DFT results

La5PdSn2 (space group Pbam) by r²SCAN -> absorptive part of the interband relative permittivity at 3 eV 9.8, absorptive part of the interband relative permittivity at 5 eV 7.6
Ca2CuGeSi2 (space group Fmmm) by r²SCAN -> number of electrons in occupied 3p states per Si atom 3.5, silicon 3p band centre (filled states only, Fermi level at zero) -3.04 eV
Hf4Ru2In5 (space group P2/m) by r²SCAN -> number of electrons in occupied 5d states per Hf atom 3.0, hafnium 5d band centre (filled states only, Fermi level at zero) -2.36 eV, number of electrons in occupied 4d states per Ru atom 7.3, ruthenium 4d band centre (filled states only, Fermi level at zero) -2.63 eV, number of electrons in occupied 5s states per In atom 1.1, indium 5s band centre (filled states only, Fermi level at zero) -5.85 eV
Ba3Sb2Se7 (space group C2/c) by r²SCAN+rVV10 -> single-crystal elastic constant C46 1.0 GPa
BaMg2GaGe (space group I4mm) by r²SCAN -> volume-specific absorption cross-section σ_abs/V of a small sphere in H₂O (400–700 nm) 16 μm²/μm³, volume-specific absorption cross-section σ_abs/V of a small sphere in H₂O (700–1350 nm) 6.1 μm²/μm³
Cu4Au5Ga (space group P4/mmm) by r²SCAN -> plasma energy 7.75 eV, √⟨v_F²⟩ 10.8 ×10⁵ m/s, bulk resistivity × electron mean free path 9.19 ×10⁻¹⁶ Ω m², lowest plasma frequency ωp 7.47 eV, maximum Drude plasma frequency 7.89 eV, resistivity scaling figure of merit ρλ for the best axis 8.69 ×10⁻¹⁶ Ω m²
K2Mg2Se2S (space group C2/m) by r²SCAN+rVV10 -> me* (DOS) 0.28 m_0, effective density of states at the conduction band edge at room temperature 3.8e+18 cm⁻³, energy offset of the second conduction band from the first 1.35 eV, mh* 2.0 m_0, hole DOS effective mass 3.4 m_0, effective density of states at the valence band edge at room temperature 1.6e+20 cm⁻³
CoSnSe3 (space group P21/m) by r²SCAN+rVV10 -> plasma energy 1.80 eV, √⟨v_F²⟩ 3.05 ×10⁵ m/s, bulk resistivity × electron mean free path 49.9 ×10⁻¹⁶ Ω m², lowest plasma frequency ωp 1.08 eV, maximum Drude plasma frequency 2.60 eV, resistivity scaling figure of merit ρλ for the best axis 24.7 ×10⁻¹⁶ Ω m²
Rb2Ta3MoO12 (space group R-3m) by r²SCAN -> DOS(EF) (with SOC) 0.40 per eV per atom
NaCaRhH6 (space group F-43m) by r²SCAN -> highest H NQR frequency 0.055 MHz
HfTiS4 (space group P2/m) by r²SCAN+rVV10 -> cohesive energy with SOC 5.55 eV atom⁻¹
La3Mn4AmO12 (space group Pm) by HSE -> magnitude of the largest Am magnetic moment within atomic spheres 5.44 μB, magnitude of the largest Mn magnetic moment within atomic spheres 3.41 μB